Calculated properties

Q: What does RPBE on rescaled PBEsol geometries give for the solute Fe on the (111) surface of Pt (Fm3̄m, No. 225) (Fe dopant occupying a surface Pt lattice site at the step foot, one dopant per 8.3 Å step length, non-reconstructed (332) vicinal slab, 12.8 Å terraces, close-packed B-step with a triangular microfacet)?
A: The magnetic moment of Fe is 3.4 μB.